At the PBE0-D3(BJ)/SMD//B3LYP-D4 level, the aqueous cleavage of the Ga-Sb bond of Ga(OH)2(H2O)-SbH2 (a cluster model of GaSb) by HF (3 further explicit waters, etchant at 1 mol/L, a path on which the metal first binds the new group) (remark: this method missed its lab check; the metal has fewer neighbors than in many solids, so may react far more easily than its film; the metal may hold too few waters; ωB97M-V's barriers on metals are below measured ones) shows an activation free energy at 25 °C (largest rise from the reactants or any earlier minimum) of 106.8 kJ/mol and a lg(k/s⁻¹) per bond from Eyring theory at 25 °C and c(etchant) = 1 mol/L of -5.9.

At the LC-ωPBE-D3(BJ)/SMD//B3LYP-D4 level, the aqueous scission of the scandium–nitrogen bond in Sc(OH)₂(H₂O)-NHSc(OH)₂(H₂O) (a molecular model for ScN) by HF in the presence of H₃O⁺ (3 additional explicit water molecules, 1 M preassociated etchant, incoming ligand binds to the metal first) (remark: this method missed its lab check; rough, as its top isn't a saddle; the metal has fewer neighbors than in many solids, so may react far more easily than its film; the metal may hold too few waters; ωB97M-V's barriers on metals are below measured ones; forms with a further bridge, which can be much lower, were left out) shows an activation free energy at 25 °C (largest rise from the reactants or any earlier minimum) of 70.4 kJ/mol and a log10(k_Eyring/s⁻¹) per bond at 25 °C with 1 mol/L pre-associated etchant of 0.5.

According to r²SCAN-D4/SMD//B3LYP-D4, the aqueous cleavage of the Si-N bond of Si(OH)3-N(SiH3)2 (a cluster model of silicon nitride) by water (3 further explicit waters, in pure water, associative path) (remark: this method missed its lab check; ωB97M-V's Si-N barriers are far below those from measured etch rates) has an activation free energy at 25 °C (largest rise from the reactants or any earlier minimum) of 87.9 kJ/mol and a log10 of the Eyring rate constant per bond (s⁻¹) in pure water at 25 °C of -2.6.

At the ωB97M-V/C-PCM//B3LYP-D4 level, the aqueous cleavage of the Si-O bond of Si(C3H7)(OH)2-OSiH3 (a cluster model of a low-k film or a silane's monolayer) by HF2⁻ (3 additional explicit H₂O, etchant at 1 mol L⁻¹, associative reaction path) (remark: this method missed its lab check; a lower path may exist) shows an activation free energy at 25 °C (largest rise from the reactants or any earlier minimum) of 63.8 kJ/mol and a lg(k/s⁻¹) per bond from Eyring theory at 25 °C and c(etchant) = 1 mol/L of 1.6.

At the LC-ωPBE-D3(BJ)/SMD//B3LYP-D4 level, the aqueous scission of the titanium–oxygen bond in Ti(OH)₃-OTi(OH)₃ (a molecular model for TiO₂) by HF in the presence of H₃O⁺ (3 additional explicit water molecules, 1 M preassociated etchant, incoming ligand binds to the metal first) (remark: this method missed its lab check; the metal has fewer neighbors than in many solids, so may react far more easily than its film; the metal may hold too few waters; ωB97M-V's barriers on metals are below measured ones; forms with a further bridge, which can be much lower, were left out) shows an activation free energy at 25 °C (largest rise from the reactants or any earlier minimum) of 47.5 kJ/mol and a log10(k_Eyring/s⁻¹) per bond at 25 °C with 1 mol/L pre-associated etchant of 4.5.

According to PBE0-D3(BJ)/SMD//B3LYP-D4, Si-Si bond cleavage in Si(SiH₃)(OH)₂-SiH₃ (a cluster model of silicon) by NH₃ in aqueous solution (3 additional explicit H₂O, etchant at 1 mol L⁻¹, associative reaction path) (remark: this method missed its lab check) has an activation free energy at 25 °C (largest rise from the reactants or any earlier minimum) of 88.8 kJ/mol and a lg(k/s⁻¹) per bond from Eyring theory at 25 °C and c(etchant) = 1 mol/L of -2.8.

At the ωB97M-V/SMD//B3LYP-D4 level, the aqueous cleavage of the Si-Si bond of SiH3-SiH3 (a cluster model of silicon) by OH⁻ with N(CH3)4⁺ (with 3 extra water molecules treated explicitly, 1 mol L⁻¹ preassembled etchant, via an associative pathway) (remark: this method missed its lab check) shows an activation free energy at 25 °C (largest rise from the reactants or any earlier minimum) of 41.6 kJ/mol and a log10(k_Eyring/s⁻¹) per bond at 25 °C with 1 mol/L pre-associated etchant of 5.5.

According to PBE0-D3(BJ)/SMD//B3LYP-D4, Si–O bond cleavage in Si(OSiH₃)₂F-OSiH₃ (SiO₂ cluster model) by OH⁻ and N(CH₃)₄⁺ in aqueous solution (with 3 extra water molecules treated explicitly, 1 mol L⁻¹ preassembled etchant, via an associative pathway) (remark: this method missed its lab check) has an activation free energy at 25 °C (largest rise from the reactants or any earlier minimum) of 43.1 kJ/mol and a log10(k_Eyring/s⁻¹) per bond at 25 °C with 1 mol/L pre-associated etchant of 5.2.

According to ωB97M-V/C-PCM//B3LYP-D4, the aqueous cleavage of the Si-O bond of SiF3-OSO2OH (a cluster model of SiO2 in sulfuric acid) by HF2⁻ (3 additional explicit waters, etchant concentration 1 mol/L, associative mechanism, alternative to the lowest-energy path located) (remark: this method missed its lab check; rough, as a constrained structure stands in for a saddle) has an activation free energy at 25 °C (largest rise from the reactants or any earlier minimum) of 27.4 kJ/mol.

At the r²SCAN-D4/SMD//B3LYP-D4 level, neutral hydrolysis of the Si–C bond of the SiC or SiCO model cluster SiF₃-CH(SiH₃)₂ in water (3 additional explicit water molecules, pure water, associative pathway, not the lowest one found) (remark: this method missed its lab check) shows an activation free energy at 25 °C (largest rise from the reactants or any earlier minimum) of 133.5 kJ/mol.

According to r²SCAN-D4/SMD//B3LYP-D4, the neutral hydrolysis of the Si–H bond of SiGe in aqueous media (cluster model: Si(GeH₃)(SiH₃)(OH)–H) (3 additional explicit water molecules, pure water, associative pathway, not the lowest one found) (remark: this method missed its lab check; a structure keeps a stray imaginary mode) has an activation free energy at 25 °C (largest rise from the reactants or any earlier minimum) of 83.3 kJ/mol.

According to ωB97M-V/C-PCM//B3LYP-D4, the aqueous cleavage of the Si-Si bond of SiH2(OH)-SiH2BH3⁻ (a cluster model of boron-doped silicon) by HF2⁻ (3 further explicit waters, etchant at 1 mol/L, associative path) (remark: this method missed its lab check; continuum solvation is poor at so high a charge) has an activation free energy at 25 °C (largest rise from the reactants or any earlier minimum) of 141.8 kJ/mol and a lg(k/s⁻¹) per bond from Eyring theory at 25 °C and c(etchant) = 1 mol/L of -12.0.

According to ωB97M-V/SMD//B3LYP-D4, the aqueous cleavage of the Si-O bond of Si(CH3)3-OSi(CH3)2(OSi(CH3)3) by OH⁻ (3 further explicit waters, etchant at 1 mol/L, associative path) (remark: this method missed its lab check) has an activation free energy at 25 °C (largest rise from the reactants or any earlier minimum) of 83.6 kJ/mol, a lg(k/s⁻¹) per bond from Eyring theory at 25 °C and c(etchant) = 1 mol/L of -1.9 and a log k_2 (Eyring, per bond, k_2 in M⁻¹ s⁻¹, 25 °C, infinite dilution) of -1.9.

At the PBE0-D3(BJ)/SMD//B3LYP-D4 level, the reaction in water in which peracetic acid oxidizes the Si–Si bond of SiH₂(OH)–SiH₂OH (a molecular model of silicon) (multistep oxidation in 1 M etchant with 3 extra explicit solvent waters) (remark: this method missed its lab check) shows an activation free energy at 25 °C (largest rise from the reactants or any earlier minimum) of 60.7 kJ/mol and a lg(k/s⁻¹) per bond from Eyring theory at 25 °C and c(etchant) = 1 mol/L of 2.2.

According to PBE0-D3(BJ)/SMD//B3LYP-D4, H₃PO₄-mediated Si–O bond hydrolysis in Si(OH)₂F–OSi(OH)₃ (SiO₂ cluster model) in water (3 additional explicit waters, etchant concentration 1 mol/L, associative mechanism, alternative to the lowest-energy path located) (remark: this method missed its lab check) has an activation free energy at 25 °C (largest rise from the reactants or any earlier minimum) of 53.4 kJ/mol.

According to LC-ωPBE-D3(BJ)/SMD//B3LYP-D4, hydrolytic Si–O bond scission of Si(OH)₃-OH by H₃O⁺ in aqueous acid (3 additional explicit waters, etchant concentration 1 mol/L, associative mechanism, alternative to the lowest-energy path located) (remark: this method missed its lab check; probably too high, as the hydronium must stay beside the bond) has an activation free energy at 25 °C (largest rise from the reactants or any earlier minimum) of 74.8 kJ/mol.

According to ωB97M-V/C-PCM//B3LYP-D4, the aqueous cleavage of the Si-O bond of Si(CH3)3-OSi(OH)3 (a cluster model of a silylated oxide or low-k film) by water (helped by H2PO4⁻) (1 M etchant, +3 explicit H2O, direct reaction, no adduct formed) (remark: this method missed its lab check) has an activation free energy at 25 °C (largest rise from the reactants or any earlier minimum) of 120.8 kJ/mol and a lg(k/s⁻¹) per bond from Eyring theory at 25 °C and c(etchant) = 1 mol/L of -8.4.

According to ωB97M-V/C-PCM//B3LYP-D4, HF₂⁻-induced Si–H bond rupture in SiH(SiH₃)₂-H (a molecular model of silicon) in aqueous media (6 additional explicit H₂O, etchant at 1 mol L⁻¹, associative reaction path) (remark: this method missed its lab check) has an activation free energy at 25 °C (largest rise from the reactants or any earlier minimum) of 87.0 kJ/mol and a lg(k/s⁻¹) per bond from Eyring theory at 25 °C and c(etchant) = 1 mol/L of -2.4.

According to ωB97M-V/SMD//B3LYP-D4, the wet-etch step in which aqueous HF₂⁻ breaks the Si-H bond in silicon native oxide (modeled as the cluster Si(OSiH₃)₂(SiH₃)-H) (3 additional explicit H₂O, etchant at 1 mol L⁻¹, associative reaction path) (remark: this method missed its lab check; a lower path may exist) has an activation free energy at 25 °C (largest rise from the reactants or any earlier minimum) of 94.7 kJ/mol, a lg(k/s⁻¹) per bond from Eyring theory at 25 °C and c(etchant) = 1 mol/L of -3.8 and a log k_2 (Eyring, per bond, k_2 in M⁻¹ s⁻¹, 25 °C, infinite dilution) of -3.8.

According to ωB97M-V/SMD//B3LYP-D4, the aqueous cleavage of the Ti-N bond of Ti(NH2)3-NHTi(NH2)3 (a cluster model of a nitrogen-rich nitride of Ti) by HF (3 further explicit waters, etchant at 1 mol/L, a path on which the metal first binds the new group) (remark: this method missed its lab check; the metal has fewer neighbors than in many solids, so may react far more easily than its film; the metal may hold too few waters; ωB97M-V's barriers on metals are below measured ones; forms with a further bridge, which can be much lower, were left out) has a Δ‡G at 25 °C (greatest increase from the reactants or any preceding local minimum, counting those off the path) of 40.8 kJ/mol and a lg(k/s⁻¹) per bond from Eyring theory at 25 °C and c(etchant) = 1 mol/L of 5.6.

At the ωB97M-V/C-PCM//B3LYP-D4 level, the cleavage of the Al–Sb bond by HF in water for the Al(OH)₂(H₂O)-SbH₂ cluster model of AlSb (3 additional explicit water molecules, 1 M etchant, pathway in which the metal first binds the incoming group) (remark: this method missed its lab check; the metal has fewer neighbors than in many solids, so may react far more easily than its film; the metal may hold too few waters; ωB97M-V's barriers on metals are below measured ones) shows an activation free energy at 25 °C (largest rise from the reactants or any earlier minimum) of 41.9 kJ/mol and a lg(k/s⁻¹) per bond from Eyring theory at 25 °C and c(etchant) = 1 mol/L of 5.4.

According to r²SCAN-D4/SMD//B3LYP-D4, Si-Si bond cleavage in Si(SiH₃)₂(OH)-SiH₃ (a cluster model of silicon) by HF in aqueous solution (6 additional explicit waters, etchant concentration 1 mol/L, associative mechanism, alternative to the lowest-energy path located) (remark: this method missed its lab check) has an activation free energy at 25 °C (largest rise from the reactants or any earlier minimum) of 95.3 kJ/mol.

At the LC-ωPBE-D3(BJ)/SMD//B3LYP-D4 level, the aqueous scission of the silicon–oxygen bond in SiF₃-OSiF₃ (a molecular model for SiO₂) by HF in the presence of H₃O⁺ (1 M pre-complexed etchant, +3 explicit H2O, associative route, alternative to the lowest route found) (remark: this method missed its lab check) shows an activation free energy at 25 °C (largest rise from the reactants or any earlier minimum) of 54.0 kJ/mol.

According to ωB97M-V/C-PCM//B3LYP-D4, aqueous-phase Si–N bond cleavage by H2O, aided by F⁻, in the SiN_x model cluster Si(OH)₃-NH₂ (3 additional explicit waters, etchant concentration 1 mol/L, associative mechanism, alternative to the lowest-energy path located) (remark: this method missed its lab check; ωB97M-V's Si-N barriers are far below those from measured etch rates) has an activation free energy at 25 °C (largest rise from the reactants or any earlier minimum) of 60.6 kJ/mol.